Sr<sub>2</sub>TiSnO<sub>6</sub> [I4/m] was studied in DFT-PBEsol (remark: doubtful: the cell and its end members may not have kept one structure), where its energy of mixing from SrTiO3 and SrSnO3 in the I4/mcm structure equals 5.228 meV/atom.